First-principles data

At the OFR2 level, CsKH2Br4 (I422) (remark: doubtful) shows a hole mass (harmonic mean over directions) of 1.092 m_e.
At the LDA level, GeCl3 (R-3, #148) (remark: doubtful) shows a hole mass (harmonic mean over directions) of 1.847 m_e.
At the HSE12 level, Ni2VTaO6 (R3, #146) shows a hole mass (harmonic mean over directions) of 2.721 m_e and a largest spin moment on one atom of 1.756 μB.
At the HSE06 level, SiO2 (P6322) (-3% uniaxial strain along [1-100], other dimensions held) (remark: doubtful) shows a hole mass (harmonic mean over directions) of 1.852 m_e.
At the AM05 level, PbZn4S5 (I-4m2, #119) shows a hole mass (harmonic mean over directions) of 0.403 m_e.
According to HLE16, C24H56BiI9N4 (P-1, #2) (uniaxial strain ∥ [010]: +3%) has a hole mass (harmonic mean over directions) of 4.619 m_e.
According to r²SCAN+D3(BJ), C4H16Cl6N2Pt (Immm, #71) (remark: doubtful) has a hole mass (harmonic mean over directions) of 4.677 m_e.
According to r2SCAN, Li2SiSeO6 (R3) (on the lattice of Li2SiTeO6) has a hole mass (harmonic mean over directions) of 3.031 m_e, a shear modulus (Hill average) of 49.03 GPa, a Young's modulus (Hill average) of 120.3 GPa, an elastic constant C11 of 287.3 GPa and an elastic constant C12 of 74.05 GPa.
At the r2SCAN level, Ga2TeSe4 (I4/m, #87) (+2% [001] uniaxial strain, lateral dimensions fixed) shows a hole mass (harmonic mean over directions) of 1.171 m_e, an energy relative to the unstrained cell of 2.543 meV/atom and a uniaxial stress, positive in tension of 1.626 GPa.
At the PBEsol level, Cu2BiScSe4 (I-42m, #121) shows a hole mass (harmonic mean over directions) of 0.571 m_e and a median energy of the optical transitions of 2.692 eV.
According to r²SCAN+rVV10, C4H3OsO4P (Cc) (on the lattice of C4H3FeO4P) (remark: doubtful) has a hole mass (harmonic mean over directions) of 4.554 m_e.
At the r²SCAN+D3(BJ) level, C10F8 (P21/c) (at 0.5 GPa) (remark: doubtful) shows a hole mass (harmonic mean over directions) of 7.593 m_e.
At the rVV10 level, carbon disulfide (Pbcn, #60) (pressurized to 1 GPa) shows a hole mass (harmonic mean over directions) of 0.869 m_e.
According to HSE06, Cs2CoSeSF (Cm, #8) (uniaxial strain ∥ [11-20]: +1%) (remark: doubtful) has a hole mass (harmonic mean over directions) of 1.276 m_e.
At the r2SCAN level, BaCaAl4Se4Te4 (C222, #21) shows a hole mass (harmonic mean over directions) of 0.635 m_e.
At the r2SCAN level, BeMg3S4 (I-42m, #121) shows a hole mass (harmonic mean over directions) of 0.677 m_e.
According to LDA, a two-dimensional structure of magnesium chloride (in-plane ε_xx = ε_yy = -0.5%) has a hole mass (harmonic mean over directions) of 0.827 m_e, an energy relative to the unstrained cell of 0.483 meV/atom and a mean in-plane stress, positive in tension of -0.275 N/m.
At the r2SCAN level, Al2NbVO8 (Pmma, #51) (+2.4% (001) biaxial strain) shows a hole mass (harmonic mean over directions) of 1.518 m_e.
According to r²SCAN+D3(BJ), TiSOCl6 (P-1, #2) (pressurized to 3 GPa) has a hole mass (harmonic mean over directions) of 2.262 m_e.
At the rVV10 level, PbZnTe2 (R3m, #160) (+2% (0001) biaxial strain) shows a hole mass (harmonic mean over directions) of 0.343 m_e, an energy relative to the unstrained cell of 4.765 meV/atom and a mean in-plane stress, positive in tension of 1.021 GPa.
At the r2SCAN level, KTO (Pm-3m, #221) (-2% (110) biaxial strain) (remark: doubtful) shows a hole mass (harmonic mean over directions) of 1.446 m_e.
According to GAM, Ga2BN3 (Imm2, #44) (pressurized to 10 GPa) has a hole mass (harmonic mean over directions) of 0.508 m_e.
According to r2SCAN, MgCdS2 (P3m1, #156) (lattice fixed to that of MgZnS2) has a hole mass (harmonic mean over directions) of 0.589 m_e.
At the HLE17 level, HfTiO4 (P4/nmm) (remark: doubtful) shows a hole mass (harmonic mean over directions) of 0.696 m_e.